First-principles data

homogeneous gas-phase protolytic reaction between W(NH₂)Cl₄ and NH₃ producing W(NH₂)₂Cl₃ and HCl by ωB97X-D3(BJ) → entropy change of the reaction at 298 K and 1 bar -9.7 J/(mol K), zero-point energy correction to the reaction enthalpy -6.2 kJ mol⁻¹